{"compound": "Nb2ZnC", "space_group": "P63/mmc", "method": "hybrid DFT (HSE06)", "min. optical phonon freq. at Γ (imag. as negative) [cm⁻¹]": 69.63}
{"compound": "HfCuGe", "space_group": "P6_3/mmc", "method": "DFT (PBEsol)", "min. optical phonon freq. at Γ (imag. as negative) [cm⁻¹]": 61.77}
{"compound": "KRuSe2", "space_group": "R3m", "method": "DFT (PBEsol)", "min. optical phonon freq. at Γ (imag. as negative) [cm⁻¹]": 105.6}
{"compound": "MoPt2", "space_group": "Immm", "system": "-0.8% biaxial strain in the (100) plane", "method": "PET-OMat-S (machine-learned potential)", "min. optical phonon freq. at Γ (imag. as negative) [cm⁻¹]": 102.7}
{"compound": "ZnB2GeO6", "space_group": "R-3", "method": "DFT (PBEsol)", "min. optical phonon freq. at Γ (imag. as negative) [cm⁻¹]": 170.4, "ε_∞ (isotropic average)": 3.790, "static refractive index n(0) averaged over directions": 1.947, "birefringence Δn (n_e − n_o)": -0.132}
{"compound": "Sc2H2IBr3", "space_group": "P3m1", "method": "r²SCAN+D3(BJ)", "min. optical phonon freq. at Γ (imag. as negative) [cm⁻¹]": 18.27}
{"compound": "RbAlC2O6", "space_group": "R-3", "method": "PET-OMat-S (machine-learned potential)", "min. optical phonon freq. at Γ (imag. as negative) [cm⁻¹]": 86.56, "mean phonon thermal conductivity κ_ph at a temperature of 300 K [W/m-K]": 3.556, "κ_ph(300 K) perpendicular to the c axis [W/m-K]": 4.514, "κ_L,c(300 K) [W/m-K]": 1.639, "directionally averaged lattice thermal conductivity at room temperature without isotope scattering [W/m-K]": 3.573}
{"compound": "PtCoO2 delafossite", "method": "vdW-DF-C09", "min. optical phonon freq. at Γ (imag. as negative) [cm⁻¹]": 156.5}
{"compound": "sulvanite-type copper vanadium telluride", "method": "DFT (r2SCAN)", "min. optical phonon freq. at Γ (imag. as negative) [cm⁻¹]": 64.38, "mean phonon thermal conductivity κ_ph at a temperature of 300 K [W/m-K]": 6.343, "directionally averaged lattice thermal conductivity at room temperature without isotope scattering [W/m-K]": 6.494}
{"compound": "ordered Mg0.5Hg0.5Te", "space_group": "P-4m2", "system": "-0.5% biaxial strain in the (001) plane", "method": "DFT (r2SCAN)", "min. optical phonon freq. at Γ (imag. as negative) [cm⁻¹]": 30.46}
{"compound": "Hf2Ru", "space_group": "P4/mmm", "method": "DFT (r2SCAN)", "min. optical phonon freq. at Γ (imag. as negative) [cm⁻¹]": 65.85}
{"compound": "zinc-blende MgSe", "space_group": "F-43m", "system": "+2.4% biaxial strain in the (111) plane", "method": "DFT (r2SCAN)", "min. optical phonon freq. at Γ (imag. as negative) [cm⁻¹]": 258.0, "ε_∞ (isotropic average)": 4.247, "static refractive index n(0) averaged over directions": 2.061, "birefringence Δn (n_e − n_o)": -0.011, "experiment": "unstrained MgSe (phase not stated): refractive index 2.44 (at 589 nm); unstrained MgSe (rock-salt, Fm-3m): electronic permittivity 5.95"}